DFT results

formula; symmetry; functional; remark; result
HgCoPu2O8; Cmmm; r²SCAN+U; -; volume per atom 13 Å^3/atom
LaCu6Zn6; Immm; r2SCAN; -; "unscreened intraband plasma energy 4.41 eV; minimum unscreened plasma energy over polarizations 4.10 eV; energy of the lowest plasmon mode 12.66 eV; plasmonic FOM (−Re ε/Im ε) at 633 nm 0.86; absorptance averaged over the solar spectrum in the opaque limit 26 %; fraction of daylight transmitted by a 10-nm-thick film 28 %"
MnV2O6; P-31m; r²SCAN+U; -; "minimum V–O interatomic distance 1.87 Å; minimum Mn–O interatomic distance 2.13 Å"
KCuSnTe3; P21/m; r²SCAN+rVV10; -; "Cu-3d N(EF) per eV per Cu atom 0.051; Sn-5s N(EF) per eV per Sn atom 0.12; Sn-5p N(EF) per eV per Sn atom 0.007; Te-5s N(EF) per eV per Te atom 0.002; Te-5p N(EF) per eV per Te atom 0.13"
CoIrP; F-43m; r2SCAN; -; "mean atoms-in-molecules (AIM) basin volume for Co 10.1 Å³; mean atoms-in-molecules (AIM) basin volume for Ir 17.1 Å³; mean atoms-in-molecules (AIM) basin volume for P 11.0 Å³"
Pt5Zn; C2/m; r2SCAN; metallic, and in good metals electrons carry most of the heat; "bulk-to-shear modulus ratio 3.35; compressional wave velocity 4.22 km s⁻¹; shear wave velocity 1.95 km s⁻¹; vm 2.19 km s⁻¹; Debye temperature 265 K; κph,min 0.74 W/(m K)"
CaRh4P3; P4/mmm; r2SCAN; -; ρλ along the worst axis 21.8 ×10⁻¹⁶ Ω m²
CaNi2GeN; Cmcm; r2SCAN; -; "Ca-3d N(EF) per eV per Ca atom 0.18; Ni-3d N(EF) per eV per Ni atom 0.61; Ge-4s N(EF) per eV per Ge atom 0.052; Ge-4p N(EF) per eV per Ge atom 0.28; N-2p N(EF) per eV per N atom 0.50"
Mg2Ag8Sn; C2/m; r2SCAN; -; "occupation n_4d per Ag atom 9.9; normalized first moment of the occupied Ag 4d projected density of states about EF -5.11 eV; occupation n_5s per Sn atom 1.7; normalized first moment of the occupied Sn 5s projected density of states about EF -7.47 eV; occupation n_5p per Sn atom 3.3; normalized first moment of the occupied Sn 5p projected density of states about EF -3.34 eV"
CuNiInF6; P-31c; r²SCAN+U; -; electronic DOS at the Fermi energy 0.13 per eV per atom
V4Rh5; I4/mmm; r2SCAN; -; "mean atoms-in-molecules (AIM) basin volume for V 10.9 Å³; mean atoms-in-molecules (AIM) basin volume for Rh 15.8 Å³"
C10H8N2O4Zn; P-1; r²SCAN+rVV10; -; enthalpy of formation -0.3 eV/atom